Task: estimate the PET-OMat-S (machine-learned potential) result for tetragonal CuNi2AuN [P4/mmm].
Answer: volume 11.5 Å³/atom

Task: estimate the DFT-r2SCAN result for tetragonal VPd2Au [P4/mmm].
Answer: volume 15.1 Å³/atom